Computed values

ScTiP in P4/nmm
functional: DFT-r2SCAN
remark: the magnetic order is undecided
maximum magnetic moment on an individual atom: 0.15 μB
saturation magnetization: 0.10 T
absolute value of the spin polarization at EF: 12 %
magnetic energy difference ΔE = E_other − EFM (lowest-energy other order): 4 meV per magnetic atom

cubic perovskite RbVF3
functional: r2SCAN+U
maximum magnetic moment on an individual atom: 2.28 μB
saturation magnetization: 0.00 T
magnetic energy difference ΔE = E_other − EFM (lowest-energy other order): -32 meV per magnetic atom

NiGeO2 in Pnma
functional: DFT-HSE06
maximum magnetic moment on an individual atom: 1.69 μB
saturation magnetization: 0.00 T
magnetic energy difference ΔE = E_other − EFM (lowest-energy other order): -27 meV per magnetic atom

LaMoO3 in Pnma
functional: DFT-HSE06
maximum magnetic moment on an individual atom: 1.55 μB
saturation magnetization: 0.00 T
magnetic energy difference ΔE = E_other − EFM (lowest-energy other order): -168 meV per magnetic atom

rhombohedral BiFeO3 in R3c
functional: DFT-r2SCAN
maximum magnetic moment on an individual atom: 3.75 μB
saturation magnetization: 0.00 T
magnetic energy difference ΔE = E_other − EFM (lowest-energy other order): -280 meV per magnetic atom
experiment: ordered moment = 3.8 μB (for Fe, approximate); BiFeO3 (R3c): saturation magnetisation = 0.01488 T (film, 298 K, weak ferromagnetism, maximum field 2387 kA/m)

KNiSbO4 in Cm
functional: r2SCAN+U
maximum magnetic moment on an individual atom: 1.68 μB
saturation magnetization: 0.00 T
magnetic energy difference ΔE = E_other − EFM (lowest-energy other order): -5 meV per magnetic atom

GeV3O9 in Cc
functional: r2SCAN+U
remark: the magnetic order is undecided
maximum magnetic moment on an individual atom: 0.57 μB
saturation magnetization: 0.06 T
magnetic energy difference ΔE = E_other − EFM (lowest-energy other order): 1 meV per magnetic atom

YFe4Si2 in Pnnm
functional: DFT-r2SCAN
maximum magnetic moment on an individual atom: 2.58 μB
saturation magnetization: 1.07 T
absolute value of the spin polarization at EF: 24 %
magnetic energy difference ΔE = E_other − EFM (lowest-energy other order): 8 meV per magnetic atom

Mn3Fe5 in Pmm2
functional: DFT-r2SCAN
maximum magnetic moment on an individual atom: 3.42 μB
saturation magnetization: 0.00 T
absolute value of the spin polarization at EF: 0.00 %
magnetic energy difference ΔE = E_other − EFM (lowest-energy other order): -38 meV per magnetic atom

NiVO4 in Cmcm
functional: DFT-HSE06
maximum magnetic moment on an individual atom: 0.85 μB
saturation magnetization: 0.18 T
magnetic energy difference ΔE = E_other − EFM (lowest-energy other order): 1 meV per magnetic atom

Ni5O4(AsO4)2 in C2/m
functional: DFT-r2SCAN
maximum magnetic moment on an individual atom: 1.37 μB
saturation magnetization: 0.00 T
absolute value of the spin polarization at EF: 95 %
magnetic energy difference ΔE = E_other − EFM (lowest-energy other order): -17 meV per magnetic atom

Ba3Ni6V2O8(AsO4)4 in P1
functional: DFT-r2SCAN
maximum magnetic moment on an individual atom: 1.65 μB
saturation magnetization: 0.00 T
magnetic energy difference ΔE = E_other − EFM (lowest-energy other order): -9 meV per magnetic atom

Cu2Cr3SbS8 in R-3m
functional: DFT-r2SCAN
maximum magnetic moment on an individual atom: 2.73 μB
saturation magnetization: 0.00 T
absolute value of the spin polarization at EF: 0.00 %
magnetic energy difference ΔE = E_other − EFM (lowest-energy other order): -17 meV per magnetic atom

TlV4O8 in Cm
functional: r2SCAN+U
maximum magnetic moment on an individual atom: 1.40 μB
saturation magnetization: 0.39 T
magnetic energy difference ΔE = E_other − EFM (lowest-energy other order): 4 meV per magnetic atom

Mn2Sb2O7 in C2/m
functional: r2SCAN+U
maximum magnetic moment on an individual atom: 4.18 μB
saturation magnetization: 0.00 T
magnetic energy difference ΔE = E_other − EFM (lowest-energy other order): -5 meV per magnetic atom

Pd15Cu4Cd in P4/mmm
functional: r2SCANh
maximum magnetic moment on an individual atom: 0.37 μB
saturation magnetization: 0.18 T

La6OsO12 in R-3
functional: DFT-r2SCAN
remark: the magnetic order is undecided
maximum magnetic moment on an individual atom: 0.90 μB
saturation magnetization: 0.08 T
magnetic energy difference ΔE = E_other − EFM (lowest-energy other order): 0.0 meV per magnetic atom

(NH4)2Cu(C2O4)2 in P2_1/c
functional: r2SCAN+rVV10
remark: the magnetic order is undecided
maximum magnetic moment on an individual atom: 0.67 μB
saturation magnetization: 0.06 T
magnetic energy difference ΔE = E_other − EFM (lowest-energy other order): 0.0 meV per magnetic atom

LiFe8O12 in P1
functional: r2SCAN+U
maximum magnetic moment on an individual atom: 3.94 μB
saturation magnetization: 0.53 T
magnetic energy difference ΔE = E_other − EFM (lowest-energy other order): -221 meV per magnetic atom

ScZnAl in P63/mmc
functional: DFT-r2SCAN
remark: the magnetic order is undecided
maximum magnetic moment on an individual atom: 0.12 μB
saturation magnetization: 0.04 T
absolute value of the spin polarization at EF: 12 %
magnetic energy difference ΔE = E_other − EFM (lowest-energy other order): 1 meV per magnetic atom

Sr2NdSmMn4O12 in Cm
functional: DFT-r2SCAN
remark: 4f moments left out
maximum magnetic moment on an individual atom: 2.97 μB
saturation magnetization: 0.73 T
absolute value of the spin polarization at EF: 100 %
magnetic energy difference ΔE = E_other − EFM (lowest-energy other order): 19 meV per magnetic atom

ErNbSi in I4/mmm
functional: DFT-r2SCAN
remark: 4f moments left out
maximum magnetic moment on an individual atom: 0.15 μB
saturation magnetization: 0.00 T
absolute value of the spin polarization at EF: 0.00 %
magnetic energy difference ΔE = E_other − EFM (lowest-energy other order): -11 meV per magnetic atom

FeCo4Al in P3m1
functional: DFT-r2SCAN
maximum magnetic moment on an individual atom: 2.99 μB
saturation magnetization: 1.65 T
absolute value of the spin polarization at EF: 57 %
magnetic energy difference ΔE = E_other − EFM (lowest-energy other order): 97 meV per magnetic atom

NiSbO4 in I41md
functional: DFT-r2SCAN
maximum magnetic moment on an individual atom: 1.02 μB
saturation magnetization: 0.18 T
absolute value of the spin polarization at EF: 100 %
magnetic energy difference ΔE = E_other − EFM (lowest-energy other order): 48 meV per magnetic atom

antiperovskite Co3SnC
functional: DFT-r2SCAN
maximum magnetic moment on an individual atom: 0.97 μB
saturation magnetization: 0.60 T
absolute value of the spin polarization at EF: 43 %
magnetic energy difference ΔE = E_other − EFM (lowest-energy other order): 46 meV per magnetic atom

Cr3MoO6 in R3
functional: r2SCAN+U+rVV10
maximum magnetic moment on an individual atom: 2.45 μB
saturation magnetization: 0.00 T
magnetic energy difference ΔE = E_other − EFM (lowest-energy other order): -90 meV per magnetic atom

TlCrS2 in R3m
functional: DFT-r2SCAN
remark: the magnetic order is undecided
maximum magnetic moment on an individual atom: 2.82 μB
saturation magnetization: 0.42 T
magnetic energy difference ΔE = E_other − EFM (lowest-energy other order): 1 meV per magnetic atom
experiment: TlCrS2 (phase not stated): saturation moment per atom = 0.497 μB (powder, 3 K)

K6MnS4 in P6_3mc
functional: DFT-r2SCAN
maximum magnetic moment on an individual atom: 4.21 μB
saturation magnetization: 0.00 T
magnetic energy difference ΔE = E_other − EFM (lowest-energy other order): -1 meV per magnetic atom

Ga2VO4 in Imma
functional: r2SCAN+U+rVV10
maximum magnetic moment on an individual atom: 2.14 μB
saturation magnetization: 0.00 T
absolute value of the spin polarization at EF: 0.00 %
magnetic energy difference ΔE = E_other − EFM (lowest-energy other order): -123 meV per magnetic atom

pyrochlore Ca2Ir2O7
functional: DFT-r2SCAN
maximum magnetic moment on an individual atom: 0.19 μB
saturation magnetization: 0.08 T
absolute value of the spin polarization at EF: 51 %
magnetic energy difference ΔE = E_other − EFM (lowest-energy other order): 4 meV per magnetic atom

K2AgF4 in P21/c
functional: DFT-r2SCAN
remark: the magnetic order is undecided
maximum magnetic moment on an individual atom: 0.56 μB
saturation magnetization: 0.10 T

Ni3Ga in Pm-3m
functional: DFT-r2SCAN
maximum magnetic moment on an individual atom: 0.38 μB
saturation magnetization: 0.25 T
absolute value of the spin polarization at EF: 59 %
magnetic energy difference ΔE = E_other − EFM (lowest-energy other order): 29 meV per magnetic atom
experiment: Ni3Ga (Pm-3m): saturation moment per atom = 0.122 μB (doped with 1 at.% Fe; printed per Fe atom, magnetization)